Computed values

formula  space group  theory  bulk elastic modulus [GPa]
Mo2 Ta1  Fd$\bar{3}$m  DFT-PBEsol  250
Al2 Se1 Te3 Zn1  P1  DFT-PBEsol  35